Computed values

Q: What does PET-OMat-S (machine-learned potential) give for Ca2MnO3 in Immm, #71 (ε_[010] = +3.6%, uniaxial)?
A: The strain energy is 7.423 meV atom⁻¹ and the applied uniaxial stress (σ > 0 for tension) is 4.776 GPa.